Calculated properties

LuAu2GaS4 in I-4 by GGA-PBEsol → harmonic average of the effective mass of holes over crystal directions 1.393 m_0
NbTl<sub>2</sub>FrS<sub>4</sub> in I-42m, +1.6% uniaxial strain along [110], other dimensions held by HSE → computed smallest direct gap 3.396 eV